Calculated properties

Crystal	Symmetry	Case	Theory	Calculated band-gap energy [eV]
ordered Sn0.2Si0.8C	P3m1	[1-100]–[11-20] shear strain: +3.38%	PW91	0.76
B12PbSn	P4/mmm	-	GGA-PBEsol	0.76
ordered AlSe0.75S0.25	P3m1	-	B3LYP	2.57
SnSe	-	sheet, +2% biaxial strain in its plane	HSE06@PBE	1.54
Sb2O2Te	R3m	-	HSE06@PBE	0.65
SnSi5C6	Pm	-	PBE0@PBE	2.42
MoWNi	P3m1	keeping the MoCoNi lattice	GGA-PBEsol	0.00
MgCu4S5	I-4	-	r²SCAN	0.00